## rhombohedral magnesium zinc oxide (MgZnO₂) (R3̄m)
PBEsol results
ΔE relative to Pc: -0.98 meV/atom